Computed values

- wurtzite ZnO (space group P63mc), Ag on Zn's site next to a vacancy of Zn, charge -2, spin 1/2, about Cs symmetry, nucleus: Zn with 4 O at 1.89 to 1.99 Å, 3.19 Å from the atom with the most spin, mean of 2 alike: r2SCAN on HSE06 geometries C_Q(⁶⁷Zn) -11.7 MHz, Voronoi atomic spin population ρ 0.006 electrons
- zinc-blende GaP (space group F-43m), complex formed by a zinc-for-gallium substitution and a magnesium-for-gallium substitution, charge -1, spin 1/2, about Cs symmetry, nucleus: Zn with 4 P at 2.34 to 2.40 Å, part of the defect, 2.36 Å from the atom with the most spin: r2SCAN on HSE06 geometries (remark: probably depends on the cell's size) C_Q(⁶⁷Zn) 13.1 MHz, Voronoi atomic spin population ρ 0.027 electrons
- wurtzite AlN, complex formed by a zinc-for-aluminum substitution and a magnesium-for-aluminum substitution, charge 0, spin 1, about Cs symmetry, nucleus: Zn with 4 N at 1.93 to 2.13 Å, part of the defect, 2.06 Å from the atom with the most spin: HSE06 C_Q(⁶⁷Zn) -40.4 MHz, asymmetry of the EFG tensor 0.77, Voronoi atomic spin population ρ 0.102 electrons, s-projected spin magnetization within the atom's PAW sphere -0.027 electrons, atomic p spin population ρ_p (PAW sphere) 0.055 electrons, d contribution to the site's PAW-sphere spin magnetisation 0.085 electrons
- InGaZnO4 (space group P2/m), Li on Zn's site next to Zn on Ga's site, Ga and Zn ordered in rows, charge +1, spin 3/2, about C1 symmetry, nucleus: Zn with 4 O at 1.94 to 1.98 Å, 6.26 Å from the atom with the most spin: PBEsol on HSE06 geometries C_Q(⁶⁷Zn) -6.42 MHz, Voronoi atomic spin population ρ 0.042 electrons
- rutile GeO2, zinc-for-germanium substitution, charge +1, spin 3/2, about C2h symmetry, nucleus: Zn with 6 O at 1.95 to 2.06 Å, part of the defect, 2.06 Å from the atom with the most spin: HSE06 C_Q(⁶⁷Zn) -19.5 MHz, asymmetry of the EFG tensor 0.75, Voronoi atomic spin population ρ 0.168 electrons, s-projected spin magnetization within the atom's PAW sphere -0.021 electrons, atomic p spin population ρ_p (PAW sphere) -0.026 electrons, d contribution to the site's PAW-sphere spin magnetisation 0.210 electrons
- α-Al2O3 (space group R-3c), complex formed by a zinc-for-aluminum substitution and a fluorine-for-oxygen substitution, charge -1, spin 1/2, about C1 symmetry, nucleus: Zn with 3 O at 1.93 to 2.24 Å and 1 F at 2.06 Å, part of the defect and with the most spin: HSE06 (remark: this charge is never the stable one) C_Q(⁶⁷Zn) 19.8 MHz, asymmetry of the EFG tensor 0.79, Voronoi atomic spin population ρ 0.224 electrons, s-projected spin magnetization within the atom's PAW sphere 0.095 electrons, atomic p spin population ρ_p (PAW sphere) 0.038 electrons, d contribution to the site's PAW-sphere spin magnetisation 0.005 electrons
- rutile SnO2 (space group P4_2/mnm), complex formed by a zinc-for-tin substitution and a gallium-for-tin substitution, charge -2, spin 1/2, about Cs symmetry, nucleus: Zn with 6 O at 2.04 to 2.29 Å, part of the defect, 2.29 Å from the atom with the most spin: r2SCAN on HSE06 geometries C_Q(⁶⁷Zn) 9.69 MHz, Voronoi atomic spin population ρ -0.003 electrons